With HSE06 hybrid DFT, we obtain for zinc silicon nitride (ZnSiN2) (P41212, no. 92) a calculated direct gap E_g^dir of 4.29 eV.

With r2SCAN meta-GGA, we obtain for Sc2CoSi2 (C2/m, no. 12) a crystal density of 4.25 g cm⁻³, an energy relative to the most stable decomposition products of 3 meV per atom, a cohesive energy of the solid of 5.23 eV atom⁻¹ and an electronic DOS g(E_F) of 0.55 per eV per atom.

Calculations on ZrFeCo4Al2 (I41/amd, no. 141) with r2SCAN meta-GGA yield a crystal density of 7.21 g cm⁻³, an energy relative to the most stable decomposition products of 55 meV per atom, a cohesive energy of the solid of 4.94 eV atom⁻¹ and an electronic DOS g(E_F) of 0.22 per eV per atom.

Calculations on LiB3O2N2 (P-4m2) with HSE06 hybrid DFT yield a calculated direct gap E_g^dir of 6.54 eV.